Calculated properties

compound & space group & case & theory & remark & result \\
\hline
InB$_{2}$N$_{3}$ & P-6m2 & - & PBE+D3(BJ) & - & calculated E$_{g}$ 0.00 eV \\
W$_{4}$S$_{3}$Se$_{5}$ & P3m1 & P3m1 ordering, 10% unlike pairs & PBE & doubtful: it includes the strain energy of another functional's geometry & relative energy taking the P3m1 atomic ordering with 30% unlike-species pairs as zero 3.883 meV atom⁻¹ \\